Q: What does r2SCAN meta-GGA give for Se substituting for P (site 2 of 3) in In7P3As3Sb (space group Imm2) (1 in 6)?
A: The substitution energy is 0.16 eV.

Q: What does DFT (PBEsol) give for a Ni_Pd center in cubic PdSe₂ (1 in 8)?
A: The substitution energy is 0.03 eV.

Q: What does r2SCAN+D3(BJ)-ATM give for an Au_Sn center in K2NiF4-type Ba₂SnO₄ (1 in 5)?
A: The substitution energy is 6.34 eV.

Task: estimate the r2SCAN meta-GGA result for a Na_In center in rocksalt InSe (1 in 16).
Answer: substitution energy -1.71 eV

Q: What does HSE06 hybrid DFT give for a Ga_Zn center (4-fold site) in KZn₄P₃ (space group R3̄m, No. 166) (1 in 16) (remark: doubtful: it includes the strain energy of another functional's geometry)?
A: The substitution energy is 0.74 eV.

Task: estimate the HSE06 hybrid DFT result for Na substituting for Mg (site 1 of 3) in Mg3ZnO4 (space group Cm) (1 in 12) (remark: doubtful: it includes the strain energy of another functional's geometry).
Answer: substitution energy 5.34 eV

Q: What does r2SCAN+D3(BJ) give for a P_Se center (site 3 of 3) in ordered CdSe₀.₇₅Te₀.₂₅ (space group R3m, No. 160) (1 in 12)?
A: The substitution energy is 2.20 eV.

Task: estimate the r2SCAN meta-GGA result for a Ta_Nb center in Nb₂Pt₉Au (space group P4/mmm, No. 123) (1 in 8).
Answer: substitution energy -0.24 eV

Q: What does HSE06 hybrid DFT give for a Te_S center (site 2 of 4) in MgZn₃S₂Se₂ (space group P3m1, No. 156) (1 in 12) (remark: doubtful: it includes the strain energy of another functional's geometry)?
A: The substitution energy is 0.74 eV.

Q: What does SevenNet-l3i5+D3(BJ) (machine-learned potential) give for Cl substituting for Te in Cd2SeTe (space group P3m1) (1 in 9)?
A: The substitution energy is -0.93 eV.

Q: What does SevenNet-l3i5 (machine-learned potential) give for a Se_Te center in Cu₂ZnSiS₂Te₂ (space group C2, No. 5) (1 in 8)?
A: The substitution energy is -0.51 eV.

Task: estimate the PET-OMAD-S (machine-learned potential) result for an As_N center in Ti₃GeN₂ (space group P6₃/mmc, No. 194) (1 in 16).
Answer: substitution energy 5.33 eV

Task: estimate the SevenNet-0 (machine-learned potential) result for a vanadium substitutional on molybdenum (next to 2 S and 4 Te) in TiMo₃S₂Te₆ (space group Pm, No. 6) (1 in 6) (remark: doubtful: it includes the strain energy of another functional's geometry).
Answer: substitution energy 0.04 eV

Q: What does MS1 give for a Ge_Si center in Ta₅B₂Si (space group Fmmm, No. 69) (1 in 4) (remark: doubtful: it includes the strain energy of another functional's geometry)?
A: The substitution energy is 0.23 eV.

Task: estimate the DFT (PBEsol) result for a La_Ba center in BaAu₂In (space group R3̄m, No. 166) (1 in 8).
Answer: substitution energy 0.12 eV

Task: estimate the DFT (PBEsol) result for a Ge_P center (next to 1 B) in GaBPSb (space group Cm, No. 8) (1 in 6).
Answer: substitution energy 1.02 eV

Task: estimate the DFT (PBEsol) result for a La_Ba center (12-fold site) in tI32-BaGe₃ (1 in 8).
Answer: substitution energy -0.53 eV

Q: What does rVV10 give for Ge substituting for Se (site 1 of 3) in HfSe3 (space group P21/m) (1 in 24)?
A: The substitution energy is 1.25 eV.

Task: estimate the DFT-LDA result for a Hg_Al center (next to 3 P and 1 Si) in AlSiP (space group P3m1, No. 156) (1 in 18) (remark: doubtful: it includes the strain energy of another functional's geometry).
Answer: substitution energy 2.06 eV

Q: What does DFT-LDA give for a Sn_Al center in CaNbIr₂Al (space group I4̄m2, No. 119) (1 in 5) (remark: doubtful: it includes the strain energy of another functional's geometry)?
A: The substitution energy is 1.06 eV.

Q: What does TM give for a Pb_In center (site 2 of 4) in AuInSn (space group Cm, No. 8) (1 in 12) (remark: doubtful: it includes the strain energy of another functional's geometry)?
A: The substitution energy is 0.45 eV.

Q: What does r2SCAN meta-GGA give for Bi substituting for Ti (8-fold site) in Ti5Sn3 (space group P63/mcm) (1 in 20)?
A: The substitution energy is 3.51 eV.

Task: estimate the r2SCAN+D3(BJ)-ATM result for a Si_O center (site 3 of 5) in monoclinic Y₂O₃ (1 in 27).
Answer: substitution energy 10.63 eV

Q: What does r2SCAN meta-GGA give for a Zn_Mg center in Mg₃Co₄Si₄ (space group I4̄3m, No. 217) (1 in 12)?
A: The substitution energy is 0.81 eV.

Q: What does DFT (PBEsol) give for Hf substituting for Ti (site 2 of 3) in TiCu2Al (space group P4mm) (1 in 12)?
A: The substitution energy is 0.11 eV.

Task: estimate the DFT (PBEsol) result for a Mn_V center (12-fold site) in V₃Mo₃B₄ (space group C2, No. 5) (1 in 9).
Answer: substitution energy 0.55 eV

Q: What does r2SCAN meta-GGA give for a Sn_P center (next to 1 Al and 3 In) in In₃AlP₂Sb₂ (space group Pm, No. 6) (1 in 8)?
A: The substitution energy is 1.56 eV.

Q: What does r2SCAN meta-GGA give for an Au_Ir center in IrCoPt (space group I4mm, No. 107) (1 in 18) (remark: doubtful)?
A: The substitution energy is 0.34 eV.

Task: estimate the r2SCAN meta-GGA result for a Ge_Al center (6-fold site) in Ti₆Al₇ (space group R3̄m, No. 166) (1 in 28).
Answer: substitution energy 0.32 eV

Q: What does N12 give for a F_O center (next to 2 Ge) in YAlGeO₅ (space group Pbam, No. 55) (1 in 20) (remark: doubtful: it includes the strain energy of another functional's geometry)?
A: The substitution energy is 1.55 eV.

Task: estimate the HSE06 hybrid DFT result for an In_Hg center in Cu₂HgSnSTe₃ (space group Cm, No. 8) (1 in 4).
Answer: substitution energy 0.07 eV

Q: What does PET-OMAD-S (machine-learned potential) give for a Sn_Sb center in Sc₄C₂SbP (space group P6̄m2, No. 187) (1 in 4)?
A: The substitution energy is 0.26 eV.